formula & space group & system & theory & shortest distance between the two Se atoms [Å] \\
\hline
monoclinic Pd$_7$SeTe$_8$ & C2/m & intermediate pair & DFT (r2SCAN) & 4.154 \\
YFe4P10Se2 & P1 & far pair & DFT (r2SCAN) & 3.084 \\
monoclinic BaAl$_4$SeS$_6$ & Pm & small pair separation & hybrid DFT (HSE06) & 3.536 \\
Cs8SeCl5Br2 & Imma & middle pair & hybrid DFT (HSE06) & 7.169 \\